First-principles data

[binary-encounter-Bethe (BEB) theory on G0W0 levels//ωB97X-D3(BJ)] gaseous GaCl(OH)2, name: chlorodihydroxogallium (remark: not checked against measurements): total electron-impact ionization cross section at 200 eV = 8.27 Å², total electron-impact ionization cross section at 500 eV = 5.27 Å², total electron-impact ionization cross section at 1000 eV = 3.34 Å²